With DFT-PBEsol, we obtain for sodium chromium oxide (NaCrO2) (C2/m) a d_min(Cr–first shell) of 2.002 angstrom and a distance from Cr to its farthest first-shell neighbor of 2.003 angstrom.
Calculations on silver chromium oxide (AgCrO2) (C2/m) with DFT-PBEsol yield a d_min(Cr–first shell) of 1.972 angstrom and a distance from Cr to its farthest first-shell neighbor of 1.973 angstrom.